First-principles data

At the HSEsol level, LaAu4AgGa2(11-20) (R-3m, rhombohedral) (d_slab = 8.9 Å) shows a theoretical VBM–CBM gap of 0.00 eV.
According to DFT-PBEsol, the (11-20) surface of Ba2NiGe (R3m) (6.4 Å film) has a theoretical VBM–CBM gap of 0.00 eV.
According to hybrid DFT (HSE06), double perovskite Ca2MgWO6(0 1 0) (d_slab = 11.1 Å) has a theoretical VBM–CBM gap of 3.78 eV.
According to hybrid DFT (HSE06), Zr5Ru4Cu (P4/mmm, tetragonal) has a theoretical VBM–CBM gap of 0.00 eV.
At the hybrid DFT (HSE06) level, Ca3La2(11-20) (R-3m, rhombohedral) (d_slab = 7.5 Å) shows a theoretical VBM–CBM gap of 0.00 eV.
At the DFT-PBEsol level, Hf2VN3(10-10) (P-3m1, trigonal) (d_slab = 5.4 Å) (remark: doubtful) shows a theoretical VBM–CBM gap of 0.00 eV.
According to DFT (r2SCAN), the (010) surface of InAlTe3 (Cc) (6.4 Å film) has a theoretical VBM–CBM gap of 1.30 eV.
According to DFT-PBEsol, CaRhPtGa2(1 0 0) (P4/nmm, tetragonal) (d_slab = 4.2 Å) has a theoretical VBM–CBM gap of 0.00 eV.
At the DFT (r2SCAN) level, a (110) film of Rb3Bi (about 10 Å thick, with Na for the outermost Rb) shows a theoretical VBM–CBM gap of 0.00 eV.
According to hybrid DFT (HSE06), GaVO4 (P2/c, monoclinic) has a theoretical VBM–CBM gap of 2.91 eV.
According to DFT-PBEsol, Na2Li2ZrSO3 (Cm, monoclinic) has a theoretical VBM–CBM gap of 1.82 eV.
At the hybrid DFT (HSE06) level, Fe2Pt3Al(0 1 0) (Cmmm, orthorhombic) (d_slab = 11.7 Å) shows a theoretical VBM–CBM gap of 0.00 eV.
According to DFT-PBEsol, the (100) surface of YNiSiN (P4/nmm) (5.4 Å film) has a theoretical VBM–CBM gap of 0.00 eV.
According to optB88-vdW, a (010) film of VRh5 (about 11 Å thick, with Ru for the outermost Rh) has a theoretical VBM–CBM gap of 0.00 eV.
According to HSE12s, Sc5SiTe4(1 0 0) (I4/m, tetragonal) (d_slab = 18.2 Å) has a theoretical VBM–CBM gap of 0.00 eV.
At the LAK level, MgHN(1 1 0) (Ama2, orthorhombic) (d_slab = 8.8 Å) shows a theoretical VBM–CBM gap of 2.58 eV.